Computed values

B1 InP, W replacing In (WIn), substituted fraction x = 1/16; rVV10; density of states within about 0.4 eV of the Fermi level 0.411 states/eV per atom
ZrTa4C3 (space group P6_3/mmc), Ge replacing C (GeC) (site 1 of 2), Ge doping level: 16.7%; MN12-SX; density of states within about 0.4 eV of the Fermi level 0.440 states/eV per atom
Sr3Zn2Al7 (space group C2/m); HISS; density of states within about 0.4 eV of the Fermi level 0.289 states/eV per atom
TaCu2Zn3 (space group P4/mmm), neutral Cu-on-Ta antisite (CuTa), periodic cell with 24 atoms; HISS; density of states within about 0.4 eV of the Fermi level 0.272 states/eV per atom
Sc4RhNi2 (space group R-3m), neutral Sc vacancy (11-fold site), 28-atom cell; WC; density of states within about 0.4 eV of the Fermi level 0.681 states/eV per atom
Ca3LaPd4 (space group P4/mmm); HSE03; density of states within about 0.4 eV of the Fermi level 0.329 states/eV per atom
ZrMn4In (space group F-43m); r2SCAN; density of states within about 0.4 eV of the Fermi level 0.576 states/eV per atom; spin polarisation near the Fermi level -0.77 %; largest spin moment on one atom 3.702 μB
V3Mn2Co (space group P4/mmm), neutral Mn vacancy (Vac_Mn), periodic cell with 24 atoms; PBEsol; density of states within about 0.4 eV of the Fermi level 0.912 states/eV per atom; spin polarisation near the Fermi level 23.15 %; net spin moment of the cell 5.252 μB; largest spin moment on one atom 1.057 μB
Mg2ZrPt9 (space group P4/mmm), Zn replacing Pt (ZnPt) (site 1 of 4), substituted fraction x = 1/18; optB88-vdW; density of states within about 0.4 eV of the Fermi level 0.613 states/eV per atom
Sc4SeS2 (space group R-3m), neutral Sc vacancy (VSc) (3-fold site), periodic cell with 28 atoms; r2SCAN; density of states within about 0.4 eV of the Fermi level 0.624 states/eV per atom
Ti3SnC (space group Pm-3m); LDA; density of states within about 0.4 eV of the Fermi level 1.098 states/eV per atom
Ba4GaO (space group Pmn2_1); optPBE-vdW; density of states within about 0.4 eV of the Fermi level 0.965 states/eV per atom
TiRu2RhAl2 (space group P4mm); PBEsol; density of states within about 0.4 eV of the Fermi level 0.404 states/eV per atom
PtPd3 (space group P-6m2), Au replacing Pt (AuPt), Au doping level: 25%; LDA; density of states within about 0.4 eV of the Fermi level 1.608 states/eV per atom
U3Cu4Ge4 (space group C2/m); v2-sregTM; density of states within about 0.4 eV of the Fermi level 0.975 states/eV per atom; spin polarisation near the Fermi level 70.47 %; largest spin moment on one atom 2.291 μB
SnGe3 (space group I-42d), neutral Ge vacancy (VGe) (next to 2 Ge and 2 Sn), periodic cell with 32 atoms; LDA; density of states within about 0.4 eV of the Fermi level 0.207 states/eV per atom
TiCu6Al6 (space group C2/m); SOGGA11; density of states within about 0.4 eV of the Fermi level 0.329 states/eV per atom
MoNi7 (space group Fm-3m); rVV10; density of states within about 0.4 eV of the Fermi level 1.492 states/eV per atom; spin polarisation near the Fermi level -17.94 %; largest spin moment on one atom 0.685 μB
Ti2SiAsTe2, neutral As-on-Ti antisite (AsTi) in a sheet, periodic cell with 24 atoms; BEEF-vdW; density of states within about 0.4 eV of the Fermi level 0.382 states/eV per atom
SrRh4Si3 (space group P4/mmm), neutral native Si interstitial (Si_i), periodic cell with 32 atoms; HSE06; density of states within about 0.4 eV of the Fermi level 0.272 states/eV per atom
Ca2In8Sn (space group Cmmm); HISS; density of states within about 0.4 eV of the Fermi level 0.414 states/eV per atom
FePd2Ni5 (space group Pbam), neutral Fe-on-Ni antisite (site 3 of 3), 32-atom cell; r2SCAN; density of states within about 0.4 eV of the Fermi level 0.858 states/eV per atom; spin polarisation near the Fermi level -68.07 %; net spin moment of the cell 33.42 μB; largest spin moment on one atom 3.311 μB
HfTa3C4 (space group Cmmm), neutral Ta vacancy (VTa) (site 1 of 2), periodic cell with 32 atoms; HSE06; density of states within about 0.4 eV of the Fermi level 0.179 states/eV per atom
Pd3Pb2Te2 (space group Pmmn), Mo replacing Pd (MoPd) (9-fold site), substituted fraction x = 1/12; optPBE-vdW; density of states within about 0.4 eV of the Fermi level 0.453 states/eV per atom
Nb12Al13Co (space group Cm), closely spaced impurity pair; HSE06; density of states within about 0.4 eV of the Fermi level 0.431 states/eV per atom
Ta2W5Mo (space group Pbam), neutral Ta vacancy, 32-atom cell; r2SCAN; density of states within about 0.4 eV of the Fermi level 0.531 states/eV per atom
CaMgIn (space group Pnma); r2SCAN; density of states within about 0.4 eV of the Fermi level 0.562 states/eV per atom
Nb2Fe3Co (space group R-3m); OFR2; density of states within about 0.4 eV of the Fermi level 1.345 states/eV per atom; spin polarisation near the Fermi level -4.26 %; largest spin moment on one atom 1.753 μB
Mn2AuC (space group R-3m), Li replacing Au (LiAu), Li doping level: 25%; TM; density of states within about 0.4 eV of the Fermi level 0.510 states/eV per atom; spin polarisation near the Fermi level -34.14 %; net spin moment of the cell 21 μB; largest spin moment on one atom 2.820 μB
Co3Sn7 (space group Im-3m); SCAN+rVV10; density of states within about 0.4 eV of the Fermi level 0.425 states/eV per atom
Y3PdAl5 (space group P31m); r2SCAN; density of states within about 0.4 eV of the Fermi level 0.307 states/eV per atom
ZrTiNb2N4 (space group P3m1), S replacing N (SN) (next to 3 Nb and 3 Ti), substituted fraction x = 1/16; PBEsol; density of states within about 0.4 eV of the Fermi level 0.325 states/eV per atom